Q: What does HSE06+D3(BJ) give for V_O near the amorphous-Al2O3/SnO(001) interface (6.0 Å into the amorphous Al2O3 from interface 1, total charge 0, reaction: the O vacancy + H2 → 2 H on its cations) (remark: one path at one site in one model; not checked against measurements)?
A: The energy of the initial state relative to the neutral site alone and H2 in the gas is 0.12 eV, the energy of the transition state relative to the neutral site alone and H2 in the gas is 0.61 eV and the energy of the final state relative to the neutral site alone and H2 in the gas is -1.40 eV.

Q: What does DFT-HSE06 give for an O vacancy near the interface of amorphous Al2O3 on ZnO(11-20) (5.5 Å into the ZnO from interface 1, total charge 0, reaction: the O vacancy + H2 → 2 H on its cations) (remark: one path at one site in one model; not checked against measurements)?
A: The energy of the initial state relative to the neutral site alone and H2 in the gas is 1.86 eV, the energy of the transition state relative to the neutral site alone and H2 in the gas is 2.37 eV and the energy of the final state relative to the neutral site alone and H2 in the gas is 0.75 eV.

Task: estimate the DFT-r2SCAN result for V_O close to an interface of Si(001)/SiO2/La-doped HfO2 (0.3 Å into the amorphous SiO2 from interface 3, the second interface of SiO2 with HfO2, total charge 0, reaction: the O vacancy + H2 → 2 H on its cations) (remark: one path at one site in one model; not checked against measurements).
Answer: energy of the initial state relative to the neutral site alone and H2 in the gas 0.03 eV, energy of the transition state relative to the neutral site alone and H2 in the gas 0.16 eV and energy of the final state relative to the neutral site alone and H2 in the gas -1.10 eV

Q: What does RPBE give for an O vacancy near the interface of amorphous SiO2 on monolayer MoS2 (3.2 Å into the amorphous SiO2 from interface 1, total charge 0, reaction: Si-Si + H2 → Si-H + H-Si) (remark: one path at one site in one model; may include a change elsewhere in the stack; not checked against measurements)?
A: The energy of the initial state relative to the neutral site alone and H2 in the gas is 0.11 eV, the energy of the transition state relative to the neutral site alone and H2 in the gas is 2.48 eV and the energy of the final state relative to the neutral site alone and H2 in the gas is -0.42 eV.